Computed values

1. (2×1)-reconstructed Si(100) surface with each dimer atom capped by one F, F atom (in F4S, which has no bond to the surface; bonded to S; F-S 1.55 Å; one of 2 alike) of reacted SF6 (split into F4S (with no bond to the surface) and 2 × F (on Si)), adsorbed at a surface density of 0.85 × 10¹⁴ per cm²: r²SCAN+rVV10 (remark: other products may be lower) Δz above the uppermost heavy atom of the adsorbate-free surface 1.6 Å
2. bare MgO(100), C atom (in C4F5; bonded to 2 C and F; C-C 1.33 to 1.40 Å, C-F 1.44 Å) of reacted hexafluorobutadiene (split into C4F5 (on Mg and O) and F (on Mg)), coverage 0.71 per nm²: r²SCAN+rVV10 (remark: other products may be lower) Δz above the uppermost heavy atom of the adsorbate-free surface 3.2 Å
3. Ge(100)-(2×1):H,OH with one of each on every dimer and all OH along the same edge of the row, Xe atom (no bond to the surface) of reacted XeF2 (split into Xe (with no bond to the surface) and 2 × F (on Ge)), adsorbed at a surface density of 0.78 × 10¹⁴ per cm²: r²SCAN+rVV10 (remark: other products may be lower) Δz above the uppermost heavy atom of the adsorbate-free surface 2.0 Å
4. hydroxylated monoclinic HfO2 (-111) facet with 2.3 terminal OH and 2.3 μ-OH groups per nm², F atom (bonded to Ta, and to Hf of the surface; F-Ta 2.05 Å, F-surface Hf 2.13 Å) of intact adsorbed TaF5, adsorbed at a surface density of 0.76 × 10¹⁴ per cm²: r²SCAN+rVV10 (remark: partly dissociated, with a bond stretched by over 18%; a bond of the surface opens) Δz above the uppermost heavy atom of the adsorbate-free surface 0.4 Å
5. bare β-Si3N4(0001), C atom (in C5MoO5; bonded to O and Mo, and to N of the surface; C-O 1.27 Å, C-Mo 2.06 Å, C-surface N 1.44 Å) of reacted Mo(CO)6 (split into C5MoO5 (on N and Si) and CO (on N and Si)), coverage 0.67 per nm²: r²SCAN+rVV10 (remark: the surface is metastable, as it has a lower form; other products may be lower) Δz above the uppermost heavy atom of the adsorbate-free surface 0.9 Å
6. Ru(0001)-(2×2) with 0.25 ML of O in hcp sites, C atom (in C8H20N2Si; bonded to 3 C and N; C-C 1.52 to 1.53 Å, C-N 1.52 Å) of reacted SiH2(NHtBu)2 (split into C8H20N2Si (on O and Ru) and 2 × H (on Ru)), adsorbed at a surface density of 0.57 × 10¹⁴ per cm²: r²SCAN+rVV10 (remark: other products may be lower) Δz above the uppermost heavy atom of the adsorbate-free surface 2.1 Å
7. adsorbate-free In2O3(111) in the bixbyite structure, F atom (in F5Mo; bonded to Mo, and to In of the surface; F-Mo 2.07 Å, F-surface In 2.17 Å) of reacted MoF6 (split into F5MoO (with O from the slab, on In) and F (on In)), adsorbed at a surface density of 0.56 × 10¹⁴ per cm²: r²SCAN+rVV10 (remark: other products may be lower) Δz above the uppermost heavy atom of the adsorbate-free surface 0.9 Å
8. F/AlN(0001) at θ = 0.75 F per surface Al, Cl atom (bonded to Si, and to Al of the surface; Cl-Si 2.34 Å, Cl-surface Al 2.33 Å; one of 2 alike) of intact adsorbed SiCl4, adsorbed at a surface density of 1.00 × 10¹⁴ per cm²: r²SCAN+rVV10 (remark: the slab has an unscreened polarization field; at best metastable, as a reacted form is lower; a bond of the surface opens) Δz above the uppermost heavy atom of the adsorbate-free surface 0.5 Å
9. (101) face of alpha-cristobalite SiO2 carrying 4.9 hydroxyls per square nanometre as single silanols, Cl atom (in Cl3HW; bonded to W; Cl-W 2.32 Å; one of 2 alike) of the adsorbed product of the step O-WCl4* + AlHMe2 → O-WHCl3* + AlMe2Cl (earlier: WCl5 binds at O-H and loses Cl as HCl), adsorbed at a surface density of 0.61 × 10¹⁴ per cm²: r²SCAN+rVV10 (remark: the product may have lower forms) Δz above the uppermost heavy atom of the adsorbate-free surface 1.2 Å
10. clean In0.5Ga0.5As(110) surface, Xe atom (no bond to the surface) of reacted XeF2 (split into Xe (with no bond to the surface), F (on Ga) and F (on As)), adsorbed at a surface density of 0.69 × 10¹⁴ per cm²: r²SCAN+rVV10 (remark: the alloy is an ordered stand-in; other products may be lower) Δz above the uppermost heavy atom of the adsorbate-free surface 2.2 Å